Simulation summary

DFT (r2SCAN) predicts that the (001) surface of rock-salt hafnium mononitride [Fm-3m, no. 225] (9.1 Å thick film) has a surface formation energy of 1.72 J/m².
When Zr (α (hcp), P63/mmc) is measured, the mean surface energy is 1.9 J/m². EAM (force field) predicts that the (10-10) surface of hcp zirconium (11.0 Å thick film) has a surface formation energy of 1.54 J/m².
DFT (PBE) predicts that the (10-10) surface of wurtzite cadmium telluride [P6_3mc, no. 186] (8.1 Å thick film) has a surface formation energy of 0.18 J/m².
WC gives the (010) surface of nickel trialuminide [C2/m, no. 12] (8.3 Å thick film) (remark: doubtful: it includes the strain energy of another functional's geometry) a surface formation energy of 1.39 J/m².
DFT (PBEsol) predicts that the (100) surface of TiNbGe2 [Cmmm, no. 65] (5.4 Å thick film) has a surface formation energy of 1.97 J/m².
DFT (PBEsol) gives the (110) surface of B11 TiAg (6.1 Å thick film) a surface formation energy of 1.84 J/m².
MACE-MPA-0 (machine-learned potential) predicts that the (010) surface of HZO [Pmmn, no. 59] (3.6 Å thick film) has a surface formation energy of 0.83 J/m².
DFT (PBEsol) predicts that the (100) surface of Zr2Ga [I4/mcm] (9.9 Å film) has a surface formation energy of 2.22 J/m².
DFT (PBEsol) predicts that the (11-20) surface of GaBNSb [P3m1, no. 156] (5.2 Å thick film) has a surface formation energy of 0.40 J/m².
PW91 predicts that the (10-10) surface of PbS [P63mc] (10.7 Å film) (remark: doubtful: it includes the strain energy of another functional's geometry) has a surface formation energy of 0.29 J/m².
DFT (PBE) predicts that the (100) surface of Sc5InN6 [C2/m, no. 12] (14.3 Å thick film) (remark: doubtful: it includes the strain energy of another functional's geometry) has a surface formation energy of 2.65 J/m².
DFT (LDA) gives the (11-20) surface of CoCuSn2 [P-3m1, no. 164] (7.9 Å thick film) (remark: doubtful: it includes the strain energy of another functional's geometry) a surface formation energy of 1.42 J/m².
MS2 gives the (001) surface of KNaTe [Pnma, no. 62] (18.8 Å thick film) (remark: doubtful: it includes the strain energy of another functional's geometry) a surface formation energy of 0.30 J/m².
PBE+rVV10L gives the (110) surface of TiSnS4 [Imma, no. 74] (5.1 Å thick film) (remark: doubtful: it includes the strain energy of another functional's geometry) a surface formation energy of 0.40 J/m².
PET-OMAD-S (machine-learned potential) gives the (110) surface of zinc-blende ZnS (7.6 Å thick film) a surface formation energy of 0.50 J/m².
DFT (PBEsol) predicts that the (001) surface of rock-salt potassium fluoride (8.1 Å thick film) has a surface formation energy of 0.19 J/m².
DFT (PBE) predicts that the (010) surface of HfPtSi2 [Pmc2_1, no. 26] (6.8 Å thick film) has a surface formation energy of 2.40 J/m².
PET-MAD-S 1.6 (machine-learned potential) predicts that the (11-20) surface of PbZnS2 [R3m, no. 160] (3.9 Å thick film) has a surface formation energy of 0.29 J/m².
Measurements on Co (Fm-3m) find a mean surface energy of 2.282 J/m² (high temperature, near melting point). DFT (PBE) gives the (001) surface of cobalt [Fd-3m, no. 227] (7.5 Å thick film) (remark: doubtful: it includes the strain energy of another functional's geometry) a surface formation energy of 2.77 J/m².
DFT (PBEsol) predicts that the (010) surface of InGaSb2 [Cm, no. 8] (14.1 Å thick film) has a surface formation energy of 0.43 J/m².
PET-OMat-S (machine-learned potential) predicts that the (10-10) surface of Ta2GaC MAX phase (8.0 Å thick film) has a surface formation energy of 2.67 J/m².
PET-MAD-S 1.6 (machine-learned potential) gives the (110) surface of β-Y2Si2O7 [C2/m] (5.4 Å film) a surface formation energy of 1.28 J/m².
r2SCAN+D3(BJ) predicts that the (11-20) surface of InGaPAs [P3m1, no. 156] (4.1 Å thick film) (remark: doubtful: it includes the strain energy of another functional's geometry) has a surface formation energy of 0.63 J/m².
DFT (PBEsol) gives the (100) surface of MgZnHgTe3 [Imm2, no. 44] (4.5 Å thick film) a surface formation energy of 0.24 J/m².
DFT (r2SCAN) predicts that the (001) surface of eta-AuSn4 [Ccce] (13.1 Å film) (remark: doubtful: it includes the strain energy of another functional's geometry) has a surface formation energy of 0.49 J/m².
Measurements on NbC (Fm-3m) find a mean surface energy of 2.35 J/m². MACE-MPA-0 (machine-learned potential) predicts that the (0001) surface of niobium monocarbide [P6_3/mmc, no. 194] (6.7 Å thick film) has a surface formation energy of 2.09 J/m².
DFT (PBE) gives the (110) surface of B3 beryllium telluride (7.9 Å thick film) (remark: doubtful: it includes the strain energy of another functional's geometry) a surface formation energy of 0.41 J/m².
MACE-MPA-0 (machine-learned potential) predicts that the (001) surface of CrB-type CaSi [Cmcm] (7.7 Å film) has a surface formation energy of 0.83 J/m².
EAM (force field) predicts that the (0001) surface of PbTi3 [P6_3/mmc, no. 194] (9.4 Å thick film) has a surface formation energy of 0.85 J/m².
DFT (r2SCAN) gives the (100) surface of SbSe3 [P4/mmm, no. 123] (8.7 Å thick film) (remark: doubtful: it includes the strain energy of another functional's geometry) a surface formation energy of 0.06 J/m².
PET-OMAD-S+D3(BJ) (machine-learned potential) gives the (11-20) surface of KCaCO3F [P-6m2] (7.7 Å film) a surface formation energy of 0.68 J/m².
DFT (PBEsol) gives the (11-20) surface of VMoN2 [P-6m2, no. 187] (5.6 Å thick film) a surface formation energy of 2.64 J/m².